First-principles data

* a-InGaZnO$_{4}$, O atom (neighbours Zn at 1.94 Å (which has 4 O), Zn at 1.98 Å (4 O), Zn at 2.02 Å (5 O), Zn at 2.06 Å (4 O); 3.24 Å from the defect) at an O vacancy holding one H (charge -1; as H on metal; the missing O was bonded to 2 Ga and 1 Zn; nearest metals Ga at 1.9 Å, Zn at 2.5 Å, Ga at 2.9 Å, Ga at 3.1 Å and In at 3.6 Å): HSE06 on r²SCAN geometries (remark: such values missed their lab check; a learned potential made the glass; metals trap two of the electrons, and in HSE06 such forms are almost never as stable as charge +1; includes a lasting rearrangement of the glass; the sign means little, as η is near 1) ¹⁷O NMR quadrupolar coupling parameter C_Q -2.02 MHz, asymmetry parameter η of the electric field gradient tensor 1